Simulation summary

| compound | symmetry | system | functional | result |
|---|---|---|---|---|
| ZrGe1−xSix (x = 0.25) | Pnma | random substitutional alloy | DFT (r2SCAN) | heat of mixing 4.4 meV/atom; interaction parameter Ω 0.047 eV per shared site; density 6.85 g/cm^3; relative volume of mixing ΔV_mix/V_Vegard -0.1 % |
| Nb0.75Ti2.25B4 | Immm | random substitutional alloy | DFT (r2SCAN) | heat of mixing -23.0 meV/atom; interaction parameter Ω -0.287 eV per shared site; density 5.30 g/cm^3; relative volume of mixing ΔV_mix/V_Vegard 0.0 % |
| Cu0.375Ag0.625AlSe2 | I-42d | random alloy | DFT (r2SCAN) | heat of mixing 8.6 meV/atom; interaction parameter Ω 0.147 eV per shared site; density 4.89 g/cm^3; relative volume of mixing ΔV_mix/V_Vegard -0.1 % |
| MgTe1−xSex (x = 0.378) | F-43m | random substitutional alloy | r2SCAN+rVV10 | heat of mixing 14.4 meV/atom; interaction parameter Ω 0.122 eV per shared site; density 3.65 g/cm^3; relative volume of mixing ΔV_mix/V_Vegard -0.3 % |
| BAs1−xNx (x = 0.077) | F-43m | random substitutional alloy | DFT (r2SCAN) | heat of mixing 131.2 meV/atom; interaction parameter Ω 3.696 eV per shared site; density 5.14 g/cm^3; relative volume of mixing ΔV_mix/V_Vegard 1.3 % |
| Al1.25Sc0.75O3 | R-3c | random alloy | DFT (r2SCAN) | heat of mixing 73.5 meV/atom; interaction parameter Ω 0.784 eV per shared site; density 3.97 g/cm^3; relative volume of mixing ΔV_mix/V_Vegard 0.6 % |
| CaSn0.375Zr0.625O3 | Pnma | random alloy | DFT (r2SCAN) | heat of mixing -3.2 meV/atom; interaction parameter Ω -0.068 eV per shared site; density 4.96 g/cm^3; relative volume of mixing ΔV_mix/V_Vegard 0.1 % |
| Ba3V1.3Nb0.7O8 | R-3m | random substitutional alloy | DFT (r2SCAN) | heat of mixing 3.0 meV/atom; interaction parameter Ω 0.086 eV per shared site; density 5.23 g/cm^3; relative volume of mixing ΔV_mix/V_Vegard -0.1 % |
| Y0.733Ca0.267Ge | Cmcm | random alloy | DFT (r2SCAN) | heat of mixing 21.9 meV/atom; interaction parameter Ω 0.224 eV per shared site; density 5.34 g/cm^3; relative volume of mixing ΔV_mix/V_Vegard -0.5 % |
| Cu2Zn0.125Mg0.875SiS4 | Pmn21 | random substitutional alloy | DFT (r2SCAN) | heat of mixing 0.5 meV/atom; interaction parameter Ω 0.040 eV per shared site; density 3.50 g/cm^3; relative volume of mixing ΔV_mix/V_Vegard 0.0 % |
| LaCuxPt1−xGe2 (x = 0.25) | Cmcm | random substitutional alloy | DFT (r2SCAN) | heat of mixing 3.8 meV/atom; interaction parameter Ω 0.081 eV per shared site; density 8.85 g/cm^3; relative volume of mixing ΔV_mix/V_Vegard 0.1 % |
| ZrxV1−xO2 (x = 0.75) | P21/c | random substitutional alloy | DFT (r2SCAN) | heat of mixing 32.7 meV/atom; interaction parameter Ω 0.523 eV per shared site; net magnetic spin moment μ_spin 0.08 μ_B/atom; density 5.55 g/cm^3; relative volume of mixing ΔV_mix/V_Vegard 1.6 % |